First-principles data

formula & space group & method & enthalpy of formation [eV/atom] \\
\hline
Ca$_{2}$SiSe$_{5}$ & #8 & optB88-vdW & -1.09 \\
B3 BeTe & - & r2SCAN & -0.47 \\
Cs$_{5}$F$_{4}$Cl & #12 & r2SCAN & -2.71 \\
Rh$_{2}$Ru & #71 & vdW-DF-cx & 0.01 \\
Al2AsSb & R3m & PET-MAD-S 1.6 (machine-learned potential) & -0.40 \\
HfSn$_{3}$S$_{4}$Se$_{4}$ & #156 & r2SCAN+D3(BJ) & -0.77 \\
Ba$_{4}$As & #221 & PBEsol & -0.44 \\
KNaZr2O6 & Cm & rev-vdW-DF2 & -2.69 \\